Computed values

selenium dioxide (SeO₂) (space group Pmc2₁, orthorhombic) ((100) biaxial strain, ε = +1.5%) was studied in r2SCAN+D3(BJ), where its energy at which optical absorption first reaches 10 per micrometre equals 4.466 eV, its reflectance at 589 nm equals 13.27 %, its refractive index at 589 nm equals 2.146, its imaginary part of the refractive index at 589 nm equals 0.000, its refractive index at 193 nm equals 2.209 and its imaginary part of the refractive index at 193 nm equals 1.353. In experiments on unstrained SeO2 (P42/mbc), the refractive index is 1.76 (at 589 nm).